compound; space group; system; theory; remark; result
La2NiZnBi4; No. 115; under 4 GPa; GGA-PBE; -; DOS near EF (about ±0.2 eV) 0.436 states/eV per atom
WMoS2Se2; P3m1; at 1.5 GPa; GFN1-xTB (tight binding); -; average electron effective mass 1.14 m_0
Al4P2BiSb; No. 25; uniaxial [010] strain of +2.4%, laterally clamped; PBE+D3(BJ); -; "E(ε) − E(0) 5.265 meV atom⁻¹; applied uniaxial stress (σ > 0 for tension) 2.713 GPa"
LiCaMg2; No. 123; (001) in-plane biaxial strain of +2.4%; PBE+D3(BJ); -; V/N 25.1 Å³/atom
W2Mo2S3Se5; P3m1; at 6 GPa; LDA; -; V/N 17.3 Å³/atom
Sr2ZrTiO6; No. 99; -; PW91+U; doubtful; harmonic average of the effective mass of holes over crystal directions 1.329 m_0
Ta3AlC2; P63/mmc; +2% uniaxial strain along [1-100], other dimensions held; GGA-PBE; -; "mean distance to the closest neighbouring atom 2.318 Å; d_min(C–first shell) 2.199 Å; longest center-to-vertex distance in the C coordination polyhedron 2.246 Å"
B1 zinc monoxide; -; -; PBEsol+D3(BJ); -; energy difference ΔE with respect to the P42/mnm phase 22.46 meV atom⁻¹